formula & system & method & remark & binding energy E_b of the aluminum 2p3/2 level with respect to the vacuum level of the surface without adsorbates (calibrated to one measured line) [eV] \\
\hline
clean (0001) face of Al2O3 in the alpha phase & Al atom (bonded to 2 C and Cl, and to 3 O of the surface) of intact adsorbed AlMe2Cl, at a coverage of 0.73/nm² & PBEsol ΔSCF on r²SCAN+rVV10 geometries & its lab check passed, but had no case like this; its calibration, in a metal, may not carry over & 79.81 \\